An O vacancy (charge +1; the missing O was bonded to 1 In and 2 Zn; nearest metals Zn at 2.1 Å, Zn at 2.2 Å, In at 2.2 Å, Zn at 3.5 Å and In at 5.0 Å) in amorphous InGaZnO4 of low density (5.24 g/cm³) was studied in HSE06 hybrid DFT (remark: not checked against measurements; a learned potential made the glass), where its Eq − ½(E_(q−1) + E_(q+1)) (> 0: charge state q never stable) equals 1.28 eV.
Within r2SCAN ΔSCF on r2SCAN+rVV10 geometries, a C atom (bonded to 2 H, N and C; one of 2 alike) of gaseous bis(1-dimethylamino-2-methyl-2-propoxo)tin (Sn(dmamp)2) (molecule in vacuo) is found to have an EB(C 1s) (E_vac = 0, calibrated to one experimental line) of 290.70 eV, a C 1s CLS relative to C coordinated to 4 H in an isolated CH4 molecule of -0.14 eV, an initial-state component of the C 1s binding energy shift with respect to C coordinated by 4 H atoms in gaseous CH4 of 1.15 eV and an electronic relaxation part of the carbon 1s XPS shift, referenced to C attached to 4 H in CH4 vapour of -1.29 eV.
the gas-phase reaction Hf(vinyl)4 → Hf(vinyl)3 + vinyl was studied in PBE0-D3(BJ) (remark: not checked against measurements), where its BDE_298 equals 335.8 kJ/mol and its ΔrS(298 K, 1 bar) equals 160 J/(mol K).
Within B2GP-PLYP-D3(BJ)//ωB97X-D3(BJ), the gas-phase dissociative electron attachment e⁻ + SnMe3(acac) → SnMe2(acac) + CH3⁻ (acac: acetylacetonato) (remark: not checked against measurements) is found to have a thermodynamic threshold (T = 0 K) of 2.81 eV.